Ta₃GeSi₅ (C2), neutral Ta vacancy defect (VTa) (10-fold site), 27-atom cell
functional: r2SCAN+rVV10
density of states within about 0.4 eV of the Fermi level: 0.283 states/eV per atom

HfTeS₂ (P2₁/m), neutral Hf vacancy defect (VHf), 32-atom cell
functional: r2SCAN+D3(BJ)
remark: doubtful
density of states within about 0.4 eV of the Fermi level: 0.228 states/eV per atom